Simulation summary

Formula, Symmetry, Case, Theory, Remark, Energy of formation [eV per atom], experimental value
V2Te3, R-3, -, DFT (LDA), -, -0.26, -
Al3Ag, No. 12, P-1 before relaxation, PBE+D3(BJ), doubtful: it includes the strain energy of another functional's geometry, 0.00, -
Ag3Co, No. 65, -, vdW-DF-C09, doubtful: it includes the strain energy of another functional's geometry, 0.31, -
PbO, No. 225, -, SevenNet-0 (machine-learned potential), -, -0.98, "PbO (litharge (red), P4/nmm): formation enthalpy = -219 kJ/mol (298.15 K)"
Mg3Lu, No. 221, -, revPBE, -, -0.02, -
HgLiSi12, No. 191, -, DFT (PBE), -, 0.50, -
InC6, P6/mmm, -, DFT (r2SCAN), doubtful: it includes the strain energy of another functional's geometry, 0.08, -
Y3LaO6, No. 148, "R3 ordering, 12% unlike pairs", DFT (PBE), doubtful: it includes the strain energy of another functional's geometry, -3.51, -
BiAlO4, No. 82, -, DFT (PBE), doubtful: it includes the strain energy of another functional's geometry, -1.40, -
NiPdPtFe9, No. 38, -, DFT (PBEsol), -, 0.05, -
Cd3AgPd3Co, No. 99, -, PET-OMat-S (machine-learned potential), -, -0.03, -
AgIr, No. 187, -, DFT (PBE), -, 0.37, -
Ge3TiO8, No. 12, -, DFT (r2SCAN), -, -2.22, -
Pb2V, No. 180, -, optB86b-vdW, doubtful: it includes the strain energy of another functional's geometry, 0.55, -
TiSn2Se6, P-3m1, -, MACE-MPA-0 (machine-learned potential), doubtful: it includes the strain energy of another functional's geometry, -0.55, -
Sc2GeSnO6, No. 146, -, DFT (LDA), doubtful: it includes the strain energy of another functional's geometry, -2.75, -
Al6NiEr3, No. 63, -, DFT (PBE), -, -0.42, -
ordered Cd0.5Mg0.5S, No. 156, -, DFT (PBEsol), -, -1.02, -
La2Al3Pb, Pmm2, -, DFT (LDA), -, -0.47, -
AlRuLa2O6, No. 225, -, DFT (PBEsol), -, -2.74, -
CrCo3Ag3O8, No. 166, -, PBE+U, -, -1.10, -
GeMgSeTe, No. 123, -, DFT (r2SCAN), doubtful: it includes the strain energy of another functional's geometry, -0.61, -
AlCu6Ge, No. 25, -, vdW-DF-cx, -, -0.10, -
Ti2BiNaO6, No. 99, -, DFT (r2SCAN), doubtful: it relaxed to a cell whose proportions differ from the given one's by over 8%, -2.67, -